DSH predicts that Xe [Im-3m] (at 4.5 GPa) has a computed lowest direct bandgap of 9.412 eV. Measurements on Xe (solid, Fm-3m) at ambient pressure find a band gap of 9.28 eV (exciton absorption spectrum).